Computed values

According to SCAN, Y2Pt4ZnGa3 (P-4m2) (remark: doubtful: it includes the strain energy of another functional's geometry) has a formation energy of -1.14 eV per atom. According to SCAN+rVV10, Nb4Cu3Rh (Pmmm) (remark: doubtful: it includes the strain energy of another functional's geometry) has a formation energy of -0.10 eV per atom. According to BLYP, Ba$_2$CaO$_6$Ta (C2/m, no. 12) (remark: doubtful: it includes the strain energy of another functional's geometry) has a formation energy of -3.09 eV per atom. At the MACE-MPA-0 (machine-learned potential) level, AlAs$_3$In$_3$N (R3m, no. 160) shows a formation energy of -0.04 eV per atom.